DFT results

gas-phase ion-pair dissociation e⁻ + CoOI → CoI⁺ + O⁻ + e⁻
functional: PBE0-D3(BJ)//ωB97X-D3(BJ)
remark: not checked against measurements; an electronic state is unsure
thermodynamic threshold energy at 0 K: 10.80 eV

the gas-phase dissociative ionization e⁻ + GaOBr → GaBr⁺ + O + 2 e⁻
functional: B2GP-PLYP-D3(BJ)//ωB97X-D3(BJ)
remark: not checked against measurements
thermodynamic threshold energy at 0 K: 12.73 eV

α-Al2O3 (surface orientation (0001), no adsorbates), ordered monolayer of the phosphonic acid C18H39O3P (R-PO(OH)2 → RPO3H* + H*, R = octadecyl, H* on a surface anion), 2.56 molecules/nm², 1 per cell
functional: rev-vdW-DF2
remark: this kind of calculation missed its lab check; protons moved, so the layer isn't quite the equation's product; includes a rearrangement of the surface
SAM thickness (uncoated surface's top atom to molecules' top atom, H atoms excluded): 14.3 Å

dissociation of adsorbed CH2OH into HCHO* and H* on Si-terminated NiSi2(111)
functional: rev-vdW-DF2
remark: this method missed its lab check
barrier height from the adsorbed reactant to the transition state: 0.92 eV

InMe3 adsorbed on bare AlN(10-10), coverage 1.08 per nm², reacted: split into InCH3 (on N) and 2 × CH3 (on Al), 2 In-C bonds opened
functional: ωB97M-V//r2SCAN+rVV10
remark: not checked against measurements; other products may be lower
reaction energy for chemisorption from the gas, with reaction at the surface (negative = exothermic): -2.98 eV

reaction of the F⁻ anion with the silicon nitride model compound Si(OH)3-NH2 to break the Si–N bond under aqueous conditions, extra explicit waters: 2, etchant: 1 M, mechanism: associative
functional: r2SCAN-D4/SMD//B3LYP-D4
remark: this method missed its lab check
free energy of the pre-reaction complex with respect to the isolated reactants at 25 °C: -5.1 kJ mol⁻¹
free energy of the Si–F bond-forming transition state TS1 relative to the isolated reactants at 25 °C: 30.3 kJ mol⁻¹
free energy of intermediate 1 (adduct) at 25 °C with respect to the separated reactants: 13.0 kJ mol⁻¹
Gibbs free energy of the second transition state (H transfer) relative to the separated reactants at 25 °C: 19.2 kJ mol⁻¹
relative Gibbs energy of the adduct INT2 (25 °C, separated reactants as zero): 8.7 kJ mol⁻¹
Gibbs energy of the third reaction intermediate (adduct) minus the summed Gibbs energies of the individual reactants at 25 °C: -2.4 kJ mol⁻¹

Ga-La co-doped wurtzite AlN with 8.33% Ga and 8.33% La on the cation sites, fully relaxed, single Al40Ga4La4N48 SQS, single domain
functional: LDA
remark: not checked against measurements
e33: 1.65 C/m²
e31: -0.61 C/m²
e15: -0.54 C/m²
e31,f: -1.18 C/m²

gaseous BF
functional: PBE0-D3(BJ)
permanent dipole moment: 1.00 D
E_HOMO: -8.03 eV
theoretical frontier orbital energy gap: 6.93 eV
zero-point correction: 8.5 kJ mol⁻¹
standard molar entropy at 298 K: 200 J/(mol K)
harmonic ν̃ of the most intense IR band: 1421 cm-1

4H-SiC (P63mc), B on C's site next to O on C's site, in its lowest form at each charge
functional: HSE06
remark: not checked against measurements
formation energy change ΔE_form of the defect in charge state 0 for a -1.5% hydrostatic change in cell volume: 136 meV
formation energy change ΔE_form of the defect in charge state 0 for a +1.5% hydrostatic change in cell volume: -137 meV
ΔE_form (+2% biaxial strain, (001) plane, q = 0): -480 meV
E_form(ε = -1%) − E_form(ε = 0), uniaxial σ ∥ [100], q = 0, lowest-energy orientation: 6 meV
E_form(ε = +1%) − E_form(ε = 0), uniaxial σ ∥ [100], q = 0, lowest-energy orientation: -138 meV

Σ7 (321)[-111] symmetric tilt grain boundary in fcc Au, loading along the GB normal at 0 K, no Poisson relaxation, 44-site bicrystal cell, narrowest dimension 5.1 Å, GB separation 12 Å, cutoff 450 eV, strain from clean bicrystal length L0, σ > 0 in tension
functional: r2SCAN
tensile stress at 15.75% strain: 10.3 GPa
tensile stress at 18% strain: 7.7 GPa

InGaZnO4 (amorphous, quench rate = 270 K/ps), O atom (bonded to 1 Ga and 2 Zn; 2.02 Å from the defect) at interstitial H (charge +1; as a hydroxyl; nearest metals Zn at 2.6 Å, Ga at 2.7 Å, In at 2.7 Å, Zn at 2.7 Å and Zn at 2.8 Å)
functional: r2SCAN
remark: such values missed their lab check; a learned potential made the glass
¹⁷O quadrupolar coupling constant C_Q: 4.58 MHz
EFG asymmetry parameter η: 0.69

bare W(110) surface, bis(ethylbenzene)molybdenum adsorbed on a full inhibitor layer of acetylacetone (enol) (bound by Hacac → C5H7O2* + ½ H2; 2.7 per nm²), 1.48 nm² slab cell, gas phase at 10 Pa
functional: transition-state theory on rev-vdW-DF2//r2SCAN+rVV10
remark: not checked against measurements; with estimated vibrations
log10 θ_mol,eq (fractional, non-reactive) at 250 °C: -9.1

cubic cobalt silicide (CoSi) (P2_13), isolated 2.41 nm thick (100) slab, 44 layers of atoms, each face ending in cobalt and silicon, cut 0.87 Å above the Co/Si layer beneath
functional: RPBE on rescaled r2SCAN geometries
remark: not checked against measurements
energy per atom relative to the bulk crystal at 0 K: 0.099 eV/atom
surface excess energy based on nominal area at 0 K: 1.76 J m⁻²

O_i in an W(110)/a-HfO2/W(110) stack, interface 1, 1.2 Å from the electrode's surface plane, 8.8×10¹³ /cm²
functional: PBEsol
remark: one site in one model; includes a wider rearrangement of the stack; not checked against measurements
defect formation energy at the electrode Fermi level, referenced to O2 molecules: -4.51 eV

elementary step cyclo[CH2CH2CH2CH2CH2CH2CH2CH]* → cyclo[CH2CH2CH2CH2CH2CH2CHCH]* + H* on the Ru(0001) surface
functional: harmonic transition-state theory on r2SCAN+rVV10//rev-vdW-DF2
remark: the same calculation in rev-vdW-DF2 missed its lab check on barriers
log10 k_fwd (s⁻¹) at 200 °C: 12.2
log10 k_fwd (s⁻¹) at 300 °C: 12.4
log10 k_fwd (s⁻¹) at 400 °C: 12.6
log₁₀(k_−1/s⁻¹), reverse step, per site with θ = 1 for each reacting adsorbate, T = 300 °C: 4.7

a-Ga2O3, O atom (bonded to 3 Ga; 3.41 Å from the defect) at an O vacancy holding two H (charge 0; as two H on metals; the missing O was bonded to 3 Ga; nearest metals Ga at 1.6 Å, Ga at 1.8 Å, Ga at 2.7 Å, Ga at 2.8 Å and Ga at 3.4 Å)
functional: LAK on r2SCAN geometries
remark: such values missed their lab check; a learned potential made the glass
¹⁷O quadrupolar coupling constant C_Q: 4.53 MHz